DFT results

Formula & Symmetry & System & Theory & Remark & Result \\
\hline
OH-terminated bixbyite In$_{2}$O$_{3}$(111) with a bridging OH density of 3.4 nm⁻² & - & Cl atom (in AlCl2; bonded to Al; accepting an H bond from O) of the adsorbed product of the step O-H* + AlCl3 → O-AlCl2* + HCl, adsorption density 0.56 nm⁻² & r2SCAN ΔSCF on r2SCAN+rVV10 geometries & not checked against measurements; the product may have lower forms & core-level Cl 2p3/2 binding-energy shift (relative to Cl bonded to Al in gaseous AlCl3) -2.78 eV; initial-state part of the Cl 2p3/2 shift (relative to Cl bonded to Al in gaseous AlCl3) -1.65 eV; final-state (screening) part of the Cl 2p3/2 shift (relative to Cl bonded to Al in gaseous AlCl3) -1.13 eV \\
interstitial Bi in a-SiN:H with 20 at.% H & - & averaged over cells with only the lowest-energy site of each counted & PBEsol on r2SCAN geometries & not checked against measurements; the glass is a bond-switching model; this method may prefer other sites; the guest binds to a flaw of the glass in some cells & transition level above valence band (+1/0) 1.65 eV \\
the reaction Si3H8* → SiH3SiH2SiH2* + H* on Si-terminated NbSi2(10-12) precovered with 9.1 Cl per nm² & - & 1.53 nm² cell & r2SCAN+rVV10//rev-vdW-DF2 & the same calculation in rev-vdW-DF2 missed its lab check on clean surfaces' barriers; the surface itself rearranges; the layer rearranges into a lower form than its reference; the layer rearranges into a higher form than its reference, and a lower one may exist; the layer has a lower arrangement that the search missed; the search may have missed a lower arrangement of the layer; may include a further rebuilding of the surface; the barrier may be far too high, as the top wasn't joined to the reactant; getting through the layer probably has a higher barrier; no saddle, as the path falls straight to the products; further bonds break past the saddle & energy of the proposed path's top above the separately adsorbed products 1.48 eV \\
Sc at the Σ13 (431)[-111] symmetric tilt grain boundary in bcc Mo & - & substituting on the most open Mo site, one solute atom per 1.01 nm² & r2SCAN & this method missed its lab check & segregation energy from a substitutional site in bulk Mo (negative if bound) -0.73 eV \\
ordered GeSe$_{0.25}$S$_{0.75}$ & #2 & chlorine on the sulfur site (ClS), chemically ordered alloy, 2i site, 3 Ge neighbors, mean bond length 2.44 Å & r2SCAN+rVV10 & - & Bader charge of the Cl atom (defect charge +1) -0.61 e; Bader charge of the Cl atom (defect charge -1) -0.65 e \\
hydroxylated monoclinic ZrO$_{2}$($\bar{1}$11) surface (4.5 bridging OH/nm²) & - & N atom (in C2H6NZr; bonded to 2 C and Zr) of the adsorbed product of the step O-H* + (O)2Zr(NMe2)2* → (O)3Zr(NMe2)* + HNMe2 (earlier: Zr(NMe2)4 binds at O-H and loses NMe2 as HNMe2, then the grafted group loses NMe2 as HNMe2 to another O-H), adsorption density 0.75 nm⁻² & PBEsol ΔSCF on r2SCAN+rVV10 geometries & not checked against measurements; the product may have lower forms & core-level N 1s binding-energy shift (relative to N bonded to 2 C and Zr in gaseous Zr(NMe2)4) -0.87 eV \\
4H-SiC (P63mc) with a substitutional Pb concentration of 1.3×10²¹/cm³ (2.78% of C lattice sites) & - & ordered array of neutral impurities on hexagonal (h) sites, 4 nearest-neighbor Si, pure host's r2SCAN lattice, local symmetry 3m, spin-orbit coupling neglected & TASK on r2SCAN geometries & not checked against measurements; another form is close in energy, and other methods may prefer it & number of free carriers per dopant in the host's bands 0.00 \\
a-InGaO (In:Ga = 3:1) & - & In atom (bonded to 6 O; 3.75 Å from the defect) at an O vacancy holding one H (charge +1; as H on metal; the missing O was bonded to 4 In; nearest metals In at 2.0 Å, In at 2.2 Å, In at 2.4 Å, In at 2.6 Å and In at 3.3 Å) & HSE06 on r2SCAN geometries & such values missed their lab check, which had only other elements; a learned potential made the glass & quadrupole coupling C_Q of ¹¹⁵In 189 MHz \\